monoclinic aluminum niobate, (1 1 0) facet, t<sub>film</sub> = 3.6 Å; DFT-LDA (remark: doubtful: it includes the strain energy of another functional's geometry); surface energy per unit area: 1.1 J m-2
Al<sub>2</sub>NP [Pmn2<sub>1</sub>, No. 31], neutral vacancy on the N sublattice (VN), 32-atom host supercell; r2SCAN meta-GGA; total magnetization of the cell: 1 μB; maximum site-projected spin moment: 0.059 μB